First-principles data

With DFT-PBEsol, we obtain for a freestanding (0001) thin film (t = 0.79 nm) of Co (space group No. 194) (4-atomic-layer-thick film) (remark: a lower magnetic state may have been missed) a largest atomic magnetic moment of 1.70 μB, a lowest atomic magnetic moment (negative if opposed to the largest) of 1.62 μB and a net sum of the atomic magnetic moments (per 4-atom cell) of 6.64 μB.